First-principles data

With DD-r²SCAN, we obtain for the C_i–S_Si pair in diamond cubic silicon (Fd-3m, no. 227) (spin magnetic moments of 1 and 0 μB in charge states +1 and 0, respectively) (remark: the same atoms are lower as another defect; such barriers missed their lab check, and real ones can be far lower) a classical e⁻ capture barrier (CCD curve crossing, q_initial = +1) of 1.87 eV, a Marcus barrier for conduction-band electron capture by the +1 charge state of 1.76 eV and a hole capture barrier from Marcus theory (initial charge state 0) of 0.01 eV. Calculations on an O atom (bonded to 1 In, 1 Ga and 1 Zn; 2.72 Å from the defect) at an O vacancy (charge +2; the missing O was bonded to 1 In and 2 Ga; nearest metals In at 2.5 Å, Ga at 2.6 Å, Ga at 2.8 Å, Zn at 3.3 Å and Zn at 3.3 Å) in low-density non-crystalline InGaZnO4 (mass density 4.75 g/cm³) with HSE06 on r²SCAN geometries (remark: such values missed their lab check; a learned potential made the glass) yield a ¹⁷O quadrupolar coupling constant C_Q of 5.61 MHz. With harmonic transition-state theory on rev-vdW-DF2, we obtain for the formation of Mo(NH2)F* and HF* from Mo(NH2)(HF)F* on the Mo/N-terminated (001) facet of β-phase Mo2N (remark: this method missed its lab check on barriers) a lg(k_fwd/s⁻¹) at 200 °C of 11.8, a lg(k_fwd/s⁻¹) at 300 °C of 12.0, a lg(k_fwd/s⁻¹) at 400 °C of 12.2 and a log10 kb (s⁻¹ per site, unit coverages) at 300 °C of 11.9. Calculations on Cl_C in carbon (Fd-3m, no. 227) (minimum-energy configuration at every charge state) with DD-r²SCAN yield a ΔV_rel (q = -1, EF = EV) of 12.4 Å3, a relaxation volume in charge state -1 with the Fermi level at the conduction band minimum of 11.6 Å3, a biaxial strain coefficient of the defect formation energy ((001) plane, tensile positive), lowest value over all orientations, charge state -1, Fermi energy at the valence-band edge of -806 meV/%, a maximum dE_f/dε over defect orientations for biaxial tensile strain in the (001) plane, q = -1, EF at the VBM of -571 meV/%, a rate of change of the formation energy with uniaxial-stress tensile strain along [110], q = -1, Fermi energy at the valence band edge, lowest value over orientations of -608 meV/% and a maximum strain derivative of the defect formation energy over orientations, uniaxial tension along [110], charge state -1, Fermi level at the VBM of -189 meV/%. With transition-state theory on r²SCAN+rVV10, we obtain for the reaction RuCp2 → C10H9Ru* + H* (by C-H scission, with the H going to the surface's N; RuCp2 = bis(cyclopentadienyl)ruthenium) at a full inhibitor layer of bis(dimethylamino)dimethylsilane (bound by SiMe2(NMe2)2 → SiC4H12N* + C2H6N*; 1.1 per nm²) on bare TiN(100) (1.78 nm² cell, gas at 10 Pa) (remark: not checked against measurements; its electronic state is in doubt; the product can fall back, so it assumes a further step that takes 1 s; with estimated vibrations) a log10 of the site-normalized net reaction rate in s⁻¹ at 150 °C, with competing channels neglected of -18.1, a log10 of the site-normalized net reaction rate in s⁻¹ at 250 °C, with competing channels neglected of -17.0 and a log10 of the site-normalized net reaction rate in s⁻¹ at 350 °C, with competing channels neglected of -16.2. Calculations on a surface Mo atom (bonded to 10 Mo, and to C of the adsorbate; 0.1 Å above the adsorbate-free surface's top heavy atom; one of 2 alike) beside intact adsorbed C2H4 on bare Mo(110) (coverage 0.89 per nm²) with r²SCAN on r²SCAN+rVV10 geometries (remark: at best metastable, as a reacted form is lower) yield a ground-state Bader charge of Mo of 0.14 e and a Bader charge on core-ionised Mo, counting the hole's positive charge of -0.30 e. With r²SCAN molecular dynamics, we obtain for one impact of a neutral 6.8 eV Xe atom on clean (111)-oriented platinum surface (incident at 30° from the normal, on a line that passes 0.61 Å from Pt at the top and 0.42 Å from Pt 2.3 Å below the top, slab at 0 K) (remark: one trajectory, not a mean) a largest depth attained by Xe along the inward normal from the uppermost host atom (negative above it) of -1.60 Å, a closest approach d_min of the incident particle to any Pt atom of 2.14 Å and an energy of the most energetic Pt recoil in the target of 2.31 eV. Calculations on the band of the Si-O stretch of O bonded to Ru and Si (one mode per cell) at the reacting site after the step O-H* + Ru(EtCp)(dmpd) → O-Ru(EtCp)* + Hdmpd (dmpd = 2,4-dimethylpentadienyl) on OH-terminated α-cristobalite SiO2(101) with 4.9 single Si-OH groups per nm² (cell covering 1.6 square nanometres) with DFT (PBEsol) (remark: not checked against measurements; the product may have lower forms; rough, from few k-points) yield an IR band intensity per simulation cell (sum over both field directions parallel to the surface) of 30 km/mol. Calculations on the cleavage of adsorbed CH3CH2CH2CH into adsorbed CH3CH2CH2C and one H adatom on the Si-terminated (021) face of TiSi2 in the C49 structure (lattice constants ordered a < c < b) with RPBE//rev-vdW-DF2 yield an Ea from the adsorbed reactant of 0.82 eV. With transition-state theory on r²SCAN+rVV10, we obtain for the reaction OH* + AcOH → OAc* + H2O (AcOH = acetic acid) on hydroxylated monoclinic ZrO2(-111), with 4.5 bridging OH per nm² (1.33 nm² cell, gas at 10 Pa) (remark: this method missed its lab check on sticking probabilities; an upper limit; includes a rearrangement of the surface; no saddle was found; the product isn't quite the equation's) a log10 of the site-normalized net reaction rate in s⁻¹ at 150 °C, with competing channels neglected of 4.5, a log10 of the site-normalized net reaction rate in s⁻¹ at 250 °C, with competing channels neglected of 4.5, a log10 of the site-normalized net reaction rate in s⁻¹ at 350 °C, with competing channels neglected of 4.4 and a log10 of the site-normalized net reaction rate in s⁻¹ at 450 °C, with competing channels neglected of 4.4. With HSE06 on r²SCAN+rVV10 geometries, we obtain for 2H-MoS2 (P63/mmc) with Ta on 4.17% of the Mo sites (7.7×10²⁰ cm⁻³) (bulk layered crystal, periodic array of neutral dopants, at the undoped r2SCAN+rVV10 lattice, no spin-orbit coupling) (remark: not checked against measurements) an energy of the conduction valley at K relative to the band edge (undoped host) of 0.001 eV and a change on doping in the energy of the conduction valley at K relative to the band edge of 0.027 eV. With PBE0-D3(BJ), we obtain for the gas-phase reaction SnCl4(SMe2) → SnCl4 + Me2S (remark: not checked against measurements) a bond dissociation enthalpy, ΔH_298 of 52.8 kJ mol⁻¹ and a molar reaction entropy Δ_rS_m at 298 K and 1 bar of 151 J/(mol K). Calculations on the reaction HI* → H* + I* on Al-terminated θ-CuAl2(001) precovered with 13.7 O per nm² (1.46 nm² of surface per periodic cell) with optB88-vdW//rev-vdW-DF2 (remark: the same calculation in rev-vdW-DF2 missed its lab check on clean surfaces' barriers; the layer has a lower arrangement that the search missed; the barrier may be far too high, as the path may not begin at the reactant's lowest pose; the saddle has no imaginary mode on a rigid slab; the surface itself rearranges; counts from the reactant's rearranged layer; the top may be too high, as its layer is in a higher form than the reactant's; may include a further rebuilding of the surface; the saddle is mainly another motion than the bond's breaking) yield an apparent activation barrier, referenced to the gas-phase reactant of 1.22 eV. Calculations on the reaction Ru(dmbd)(CO)3(g) + 6 AlH3(N(CH3)3)(g) → RuAl6(s) + dmbd(g) + 6 N(CH3)3(g) + 3 CO(g) + 9 H2(g) (dmbd: 2,3-dimethylbutadiene) with ωB97M-V with measured sublimation enthalpies and rev-vdW-DF2's formation energy of the solid (remark: this method missed its lab check) yield a change in enthalpy on reaction, ΔH, at 298 K of 0.23 eV. Calculations on an O vacancy (charge +1; the missing O was bonded to 2 Ga and 1 Zn; nearest metals Ga at 1.6 Å, Ga at 1.9 Å, Zn at 2.1 Å, Zn at 3.8 Å and Ga at 3.8 Å) in amorphous In-Ga-Zn-O (In:Ga:Zn = 1:3:2) with HSE06 hybrid DFT (remark: not checked against measurements; a learned potential made the glass) yield a ΔE vs. the mean of the q+1 and q−1 charge states (state q never stable if ΔE > 0) of 1.21 eV. With r²SCAN-D4/SMD//B3LYP-D4 with no outer waters, we obtain for the aqueous conversion of [Nb(C4H4O6)(OH)3(H2O)] (distorted octahedral, singlet, ligand bound by 1 alcohol O and 1 carboxyl O, protonated at alcohol O and carboxyl O) to [NbO(C4H4O6)(OH)(H2O)2] (octahedral, singlet, ligand bound by 1 alcohol O and 1 carboxyl O, protonated at alcohol O and carboxyl O) (balanced by liquid water; ligand, in any protonation state: L-tartrate) (remark: not checked against measurements) a standard Gibbs free energy change at 25 °C of 15.4 kJ mol⁻¹. With DFT (PBEsol), we obtain for zinc atom replacing aluminum at the Σ3 [1-10](112) symmetric tilt grain boundary in RuAl of CsCl type (one impurity atom per 0.87 nm²) (remark: not checked against measurements) a solute-induced change in the work of separation per solute atom in the Rice-Wang model, lowest-energy site on either fracture surface (negative = embrittling) of -0.29 eV. With PBE0-D3(BJ)//ωB97X-D3(BJ), we obtain for HfHF2⁺ formation from gas-phase HfH2F2 (e⁻ + HfH2F2 → HfHF2⁺ + H + 2e⁻) (remark: not checked against measurements) a thermodynamic threshold (T = 0 K) of 10.99 eV. With r²SCAN+rVV10, we obtain for single Nb atom on suspended graphene with a hexavacancy (one C6 ring missing) whose 6 rim atoms are each saturated with one H (activated state for permeation through the membrane) (remark: the highest hop lies on one face, not in the crossing) an E_def(sheet) of 2.82 eV. Calculations on a Ga atom (bonded to 4 O; 2.67 Å from the defect) at an O vacancy holding one H (charge +1; as H on metal; the missing O was bonded to 2 In and 1 Ga; nearest metals In at 2.1 Å, In at 2.4 Å, Zn at 2.6 Å, Ga at 2.7 Å and Zn at 3.1 Å) in amorphous In-Ga-Zn-O (In:Ga:Zn = 2:1:1) with LAK on r²SCAN geometries (remark: such values missed their lab check; a learned potential made the glass; the sign means little, as η is near 1) yield a ⁷¹Ga quadrupolar coupling constant C_Q of -29.2 MHz. Calculations on Li_Si in pentatitanium trisilicide (P6_3/mcm, no. 193) with optB86b-vdW on r²SCAN geometries (remark: not checked against measurements) yield a solution energy of Li relative to bulk Li and bulk Si of 3.50 eV. With RPA+rSE@PBEsol//r²SCAN+rVV10, we obtain for SiMe3Cl adsorbed on amorphous Al2O3 with 7.2 OH per nm² (associative (non-dissociative) adsorption at 0.90 nm⁻²) (remark: not checked against measurements; one small patch, and a learned potential made the glass; the surface is metastable, as it has a lower form; at best metastable, as a reacted form is lower in r2SCAN+rVV10) an E_slab+ads − E_slab − E_ads,free of -0.65 eV. With PBE0-D3(BJ)//ωB97X-D3(BJ), we obtain for the gas-phase electron-impact dissociative ionization WO2S + e⁻ → S⁺ + WO2 + 2e⁻ (remark: not checked against measurements) a thermodynamic threshold (T = 0 K) of 14.90 eV. With HSE06 on r²SCAN geometries, we obtain for an O vacancy holding one H (charge 0; as H on metal; the missing O was bonded to 3 Ga; nearest metals Ga at 1.9 Å, Ga at 2.0 Å, Ga at 2.4 Å, Ga at 3.4 Å and Ga at 3.6 Å) in non-crystalline Ga2O3 (remark: not checked against measurements; a learned potential made the glass; it may ionize in a larger cell; this form is never the stable one in HSE06) an RMS field spread σB of the whole In, Ga and H EPR hyperfine pattern about its center of gravity of 191.5 mT, a root-mean-square width of the entire electron spin resonance spectrum arising from indium, gallium and hydrogen hyperfine interactions (neglecting the nucleus that broadens it most) of 50.0 mT and a participation ratio (PR) of the spin density as a fraction of a roughly 180-atom cell of 0.024. With LAK on r²SCAN geometries, we obtain for a Zn atom (neighbours O at 1.92, 1.97, 2.00 and 2.02 Å; nearest metal Zn at 3.08 Å; 4.44 Å from the defect) at an O vacancy (charge +1; the missing O was bonded to 2 Ga and 1 Zn; nearest metals Ga at 1.9 Å, Zn at 2.3 Å, Ga at 2.4 Å, Ga at 2.9 Å and Ga at 3.3 Å) in amorphous gallium zinc oxide with an atomic Ga:Zn ratio of 2:1 (remark: not checked against measurements; a learned potential made the glass; the isotropic part lacks core polarization; this form is never the stable one in HSE06) an a_iso(⁶⁷Zn) of 20.4 MHz, a principal value of A(⁶⁷Zn) with the smallest magnitude of 19.3 MHz, a principal value of A(⁶⁷Zn) with the second-largest magnitude of 19.6 MHz and a ⁶⁷Zn HFC tensor principal value of greatest magnitude of 22.3 MHz. With transition-state theory on RPBE//r²SCAN+rVV10, we obtain for the reaction C (second layer) + Si (top layer) → C (top layer) + Si (second layer) (direct exchange between the top two layers; the two bonded atoms swap places directly, with no adatom or vacancy to help) on adsorbate-free Si(001)-(2×1) strained biaxially by −1.5% in the surface plane (cell cross-section 2.29 nm² parallel to the surface) (remark: not checked against measurements; a bare dimer is flat rather than buckled in some state) a decadic logarithm of the kinetic constant for passing over the barrier, k in s⁻¹, at 400 °C of -4.0, a decadic logarithm of the kinetic constant for passing over the barrier, k in s⁻¹, at 600 °C of 0.0, a decadic logarithm of the kinetic constant for passing over the barrier, k in s⁻¹, at 800 °C of 2.4 and a decadic logarithm of the kinetic constant for passing over the barrier, k in s⁻¹, at 1000 °C of 4.1. With r2SCAN meta-GGA, we obtain for In4IrSr (Pmma, no. 51) (r2SCAN-optimized geometry with lattice parameters b < c < a) an areal ballistic conductance for transport normal to the (111) plane of 0.282 ×10¹⁵ S/m². With harmonic transition-state theory on RPBE//rev-vdW-DF2, we obtain for the dissociation of adsorbed CNC(CH3)(O)NC into adsorbed CNC(CH3)NC and O on Rh(111) a lg(k_fwd/s⁻¹) at 200 °C of 9.6, a lg(k_fwd/s⁻¹) at 300 °C of 10.2, a lg(k_fwd/s⁻¹) at 400 °C of 10.7 and a log10 kb (s⁻¹ per site, unit coverages) at 300 °C of -3.6. Calculations on H atom transfer from adsorbed Ni(CH2CHCH2)2 to the Si-terminated NiSi2(111) surface, leaving Ni(CH2CHCH2)(CH2CCH2)* with r²SCAN+rVV10//rev-vdW-DF2 (remark: the same calculation in rev-vdW-DF2 missed its lab check; the barrier may be too low, as DFT didn't follow the whole path) yield an Ea from the adsorbed reactant of 1.50 eV and an apparent activation barrier, referenced to the gas-phase reactant of -1.68 eV. Calculations on nickel replacing ruthenium at the intrinsic stacking fault on the (111) plane in ruthenium (Fm-3m, no. 225) with RPBE on r²SCAN geometries (remark: not checked against measurements) yield a segregation energy at the site closest to the fault plane (negative = bound) of 0.205 eV and a ΔE_seg (most favorable site near the fault, negative = segregation favored) of -0.033 eV. Calculations on an O atom (bonded to 2 In and 2 Zn; 3.48 Å from the defect) at an O vacancy holding one H (charge +1; as H on metal; the missing O was bonded to 3 In; nearest metals In at 2.0 Å, In at 2.5 Å, Zn at 2.8 Å, In at 2.9 Å and In at 3.3 Å) in amorphous In-Ga-Zn-O (In:Ga:Zn = 4:2:3) with r2SCAN meta-GGA (remark: not checked against measurements; a learned potential made the glass; without the cell's charged background, about 0.2 eV higher per unit of positive charge; with the core hole its sign may differ) yield an initial-state oxygen 1s core-electron binding energy minus its mean value in the film without defects of 0.07 eV and an O 1s binding energy shift without final-state effects, relative to the same atom in the absence of the defect of 0.12 eV. With HSE06 on r²SCAN geometries, we obtain for an O atom (bonded to 3 In; 3.81 Å from the defect) at an O vacancy holding one H (charge +1; as H on metal; the missing O was bonded to 4 In; nearest metals In at 2.2 Å, In at 2.3 Å, In at 2.5 Å, In at 2.7 Å and Zn at 2.9 Å) in amorphous indium zinc oxide with an atomic In:Zn ratio of 5:1 (remark: such values missed their lab check; a learned potential made the glass) a ¹⁷O quadrupolar coupling constant C_Q of 5.74 MHz.